Computed values

r2SCAN meta-GGA run on Ga3Sn (No. 139) finished: per-atom electron population of the occupied Ga(4s) states = 1.4, occupied Ga 4s band centre relative to EF = -5.07 eV, per-atom electron population of the occupied Ga(4p) states = 1.7, occupied Ga 4p band centre relative to EF = -4.19 eV, per-atom electron population of the occupied Sn(5s) states = 1.4, occupied Sn 5s band centre relative to EF = -6.61 eV
r2SCAN meta-GGA run on Hf4InC3 (No. 194) finished: per-atom electron population of the occupied Hf(5d) states = 2.8, per-atom electron population of the occupied In(5s) states = 1.1, occupied In 5s band centre relative to EF = -5.49 eV, per-atom electron population of the occupied In(5p) states = 2.3, occupied In 5p band centre relative to EF = -2.62 eV, per-atom electron population of the occupied C(2p) states = 3.3
r²SCAN+rVV10 run on Tl5ScSe4 (No. 12) finished: per-atom electron population of the occupied Tl(6s) states = 1.7, band center ε_6s − E_VBM of occupied Tl states = -5.29 eV, per-atom electron population of the occupied Tl(6p) states = 1.1, per-atom electron population of the occupied Sc(3d) states = 1.6, per-atom electron population of the occupied Se(4p) states = 4.6, band center ε_4p − E_VBM of occupied Se states = -2.51 eV
r²SCAN+rVV10 run on Rb2TlPa3Se8 (No. 8) finished: per-atom electron population of the occupied Pa(5f) states = 1.7, occupied Pa 5f band centre relative to EF = -1.50 eV, per-atom electron population of the occupied Se(4p) states = 4.5, occupied Se 4p band centre relative to EF = -2.91 eV
r2SCAN meta-GGA run on Heusler SmAu2In finished: per-atom electron population of the occupied Sm(5d) states = 2.4, occupied Sm 5d band centre relative to EF = -2.90 eV, per-atom electron population of the occupied Au(5d) states = 9.6, occupied Au 5d band centre relative to EF = -4.70 eV, per-atom electron population of the occupied In(5s) states = 1.3, occupied In 5s band centre relative to EF = -5.74 eV
r2SCAN meta-GGA run on La2Cu4AlSi3 (No. 115) finished: per-atom electron population of the occupied Al(3p) states = 2.3, occupied Al 3p band centre relative to EF = -3.43 eV, per-atom electron population of the occupied Si(3p) states = 3.2, occupied Si 3p band centre relative to EF = -2.99 eV
r²SCAN+rVV10 run on Ba9S2Br14 (No. 147) finished: per-atom electron population of the occupied Ba(5p) states = 6.0, band center ε_5p − E_VBM of occupied Ba states = -11.76 eV, per-atom electron population of the occupied S(3p) states = 5.5, band center ε_3p − E_VBM of occupied S states = -0.13 eV, per-atom electron population of the occupied Br(4p) states = 5.8, band center ε_4p − E_VBM of occupied Br states = -1.94 eV
r2SCAN meta-GGA run on TaVW2 (No. 216) finished: per-atom electron population of the occupied Ta(5d) states = 4.1, occupied Ta 5d band centre relative to EF = -2.12 eV, per-atom electron population of the occupied V(3d) states = 3.9, occupied V 3d band centre relative to EF = -1.36 eV, per-atom electron population of the occupied W(5d) states = 5.0, occupied W 5d band centre relative to EF = -2.34 eV
r2SCAN meta-GGA run on Ra2LaBiO6 (No. 148) finished: per-atom electron population of the occupied La(5d) states = 1.4, band center ε_5d − E_VBM of occupied La states = -1.95 eV, per-atom electron population of the occupied La(4f) states = 0.3, band center ε_4f − E_VBM of occupied La states = -0.94 eV, per-atom electron population of the occupied Bi(6s) states = 1.0, band center ε_6s − E_VBM of occupied Bi states = -7.77 eV
r2SCAN meta-GGA run on LiBi3S5 (C2/m) finished: per-atom electron population of the occupied Bi(6s) states = 1.9, band center ε_6s − E_VBM of occupied Bi states = -9.93 eV, per-atom electron population of the occupied Bi(6p) states = 2.2, per-atom electron population of the occupied S(3p) states = 4.7, band center ε_3p − E_VBM of occupied S states = -2.12 eV
r2SCAN meta-GGA run on Ba3TaNb4O15 (No. 127) finished: per-atom electron population of the occupied O(2p) states = 4.9, occupied O 2p band centre relative to EF = -5.13 eV
r2SCAN meta-GGA run on Na4TcN3 (Cc) finished: per-atom electron population of the occupied Tc(4d) states = 4.9, band center ε_4d − E_VBM of occupied Tc states = -3.35 eV, per-atom electron population of the occupied N(2p) states = 4.2, band center ε_2p − E_VBM of occupied N states = -2.27 eV
r2SCAN meta-GGA run on La2Pt4ZnAl3 (No. 115) finished: per-atom electron population of the occupied La(5d) states = 2.1, occupied La 5d band centre relative to EF = -2.76 eV, per-atom electron population of the occupied La(4f) states = 0.2, occupied La 4f band centre relative to EF = -2.22 eV, per-atom electron population of the occupied Pt(5d) states = 9.1, occupied Pt 5d band centre relative to EF = -3.73 eV
r2SCAN meta-GGA run on HfTi2Sn (No. 63) finished: per-atom electron population of the occupied Sn(5p) states = 3.2, occupied Sn 5p band centre relative to EF = -3.05 eV
r²SCAN+U run on Rb2MnV2O7 (P42/mnm) finished: per-atom electron population of the occupied O(2p) states = 4.9, band center ε_2p − E_VBM of occupied O states = -2.98 eV
r²SCAN+rVV10 run on RbNa2Au3As2 (R-3m) finished: per-atom electron population of the occupied Rb(4p) states = 6.0, band center ε_4p − E_VBM of occupied Rb states = -12.00 eV, per-atom electron population of the occupied Au(5d) states = 9.7, band center ε_5d − E_VBM of occupied Au states = -4.53 eV, per-atom electron population of the occupied As(4s) states = 1.8, band center ε_4s − E_VBM of occupied As states = -10.82 eV
r2SCAN meta-GGA run on Ca2ZnAs2 (Ibam) finished: per-atom electron population of the occupied Zn(3d) states = 10, band center ε_3d − E_VBM of occupied Zn states = -7.50 eV, per-atom electron population of the occupied As(4s) states = 1.8, band center ε_4s − E_VBM of occupied As states = -10.46 eV, per-atom electron population of the occupied As(4p) states = 4.9, band center ε_4p − E_VBM of occupied As states = -2.11 eV
r2SCAN meta-GGA run on Sr2CuAuP2 (No. 187) finished: per-atom electron population of the occupied Cu(3d) states = 9.8, occupied Cu 3d band centre relative to EF = -3.56 eV, per-atom electron population of the occupied Au(5d) states = 9.6, occupied Au 5d band centre relative to EF = -5.83 eV, per-atom electron population of the occupied P(3p) states = 4.6, occupied P 3p band centre relative to EF = -3.50 eV
r²SCAN+rVV10 run on Sr2ScHfAs4 (No. 10) finished: per-atom electron population of the occupied Sc(3d) states = 1.7, per-atom electron population of the occupied Hf(5d) states = 2.7, per-atom electron population of the occupied As(4s) states = 1.7, occupied As 4s band centre relative to EF = -9.83 eV, per-atom electron population of the occupied As(4p) states = 4.3, occupied As 4p band centre relative to EF = -1.72 eV
r2SCAN meta-GGA run on Cs3Rb4AgF8 (No. 12) finished: per-atom electron population of the occupied Cs(5p) states = 5.9, band center ε_5p − E_VBM of occupied Cs states = -6.63 eV, per-atom electron population of the occupied Rb(4p) states = 6.0, band center ε_4p − E_VBM of occupied Rb states = -9.03 eV, per-atom electron population of the occupied Ag(4d) states = 10, band center ε_4d − E_VBM of occupied Ag states = -1.15 eV
r²SCAN+rVV10 run on Cu2TeI4 (No. 87) finished: per-atom electron population of the occupied Cu(3d) states = 9.8, band center ε_3d − E_VBM of occupied Cu states = -1.36 eV, per-atom electron population of the occupied Te(5s) states = 2.0, band center ε_5s − E_VBM of occupied Te states = -10.87 eV, per-atom electron population of the occupied Te(5p) states = 3.8, band center ε_5p − E_VBM of occupied Te states = -2.61 eV
r²SCAN+rVV10 run on CaAl2Br8 (No. 15) finished: per-atom electron population of the occupied Al(3p) states = 1.6, per-atom electron population of the occupied Br(4p) states = 5.4, band center ε_4p − E_VBM of occupied Br states = -1.46 eV
r²SCAN+rVV10 run on C11H9F2NO2 (No. 2) finished: per-atom electron population of the occupied C(2p) states = 2.6, band center ε_2p − E_VBM of occupied C states = -5.36 eV, per-atom electron population of the occupied H(1s) states = 0.7, band center ε_1s − E_VBM of occupied H states = -6.32 eV, per-atom electron population of the occupied O(2p) states = 4.4, band center ε_2p − E_VBM of occupied O states = -4.64 eV
r2SCAN meta-GGA run on Mg3Zn8Sn (No. 156) finished: per-atom electron population of the occupied Zn(3d) states = 10, occupied Zn 3d band centre relative to EF = -7.98 eV, per-atom electron population of the occupied Sn(5s) states = 1.9, occupied Sn 5s band centre relative to EF = -7.51 eV, per-atom electron population of the occupied Sn(5p) states = 3.7, occupied Sn 5p band centre relative to EF = -3.87 eV
r2SCAN meta-GGA run on Sr3Ni4As4 (No. 71) finished: per-atom electron population of the occupied Ni(3d) states = 9.0, occupied Ni 3d band centre relative to EF = -1.66 eV, per-atom electron population of the occupied As(4s) states = 1.7, occupied As 4s band centre relative to EF = -11.34 eV, per-atom electron population of the occupied As(4p) states = 4.2, occupied As 4p band centre relative to EF = -3.44 eV
r2SCAN meta-GGA run on Pb2AlSnS5 (No. 36) finished: per-atom electron population of the occupied Sn(5p) states = 1.8, per-atom electron population of the occupied S(3p) states = 4.7, occupied S 3p band centre relative to EF = -3.44 eV
r2SCAN meta-GGA run on Cs2CdZn3F12 (No. 166) finished: per-atom electron population of the occupied F(2p) states = 5.7, occupied F 2p band centre relative to EF = -2.23 eV
r2SCAN meta-GGA run on Ca2Mg2GeSi (P4mm) finished: per-atom electron population of the occupied Ge(4s) states = 1.7, band center ε_4s − E_VBM of occupied Ge states = -8.31 eV, per-atom electron population of the occupied Ge(4p) states = 4.5, band center ε_4p − E_VBM of occupied Ge states = -2.02 eV, per-atom electron population of the occupied Si(3p) states = 4.5, band center ε_3p − E_VBM of occupied Si states = -2.04 eV
r2SCAN meta-GGA run on CsAl3P6O20 (No. 41) finished: per-atom electron population of the occupied Cs(5p) states = 6.0, band center ε_5p − E_VBM of occupied Cs states = -5.59 eV, per-atom electron population of the occupied Al(3p) states = 0.7, band center ε_3p − E_VBM of occupied Al states = -5.26 eV, per-atom electron population of the occupied P(3p) states = 1.1, band center ε_3p − E_VBM of occupied P states = -5.56 eV
r2SCAN meta-GGA run on Hf2Zr3NbN6 (No. 12) finished: per-atom electron population of the occupied Hf(5d) states = 2.3, occupied Hf 5d band centre relative to EF = -5.06 eV, per-atom electron population of the occupied Zr(4d) states = 2.5, occupied Zr 4d band centre relative to EF = -4.47 eV, per-atom electron population of the occupied Nb(4d) states = 3.7, occupied Nb 4d band centre relative to EF = -3.41 eV
r2SCAN meta-GGA run on CuMg2Se3 (No. 193) finished: per-atom electron population of the occupied Cu(3d) states = 9.6, occupied Cu 3d band centre relative to EF = -1.90 eV, per-atom electron population of the occupied Se(4p) states = 5.2, occupied Se 4p band centre relative to EF = -2.42 eV
r2SCAN meta-GGA run on CaLaRu2Sn2 (No. 99) finished: per-atom electron population of the occupied Sn(5s) states = 1.4, occupied Sn 5s band centre relative to EF = -7.79 eV, per-atom electron population of the occupied Sn(5p) states = 2.9, occupied Sn 5p band centre relative to EF = -2.69 eV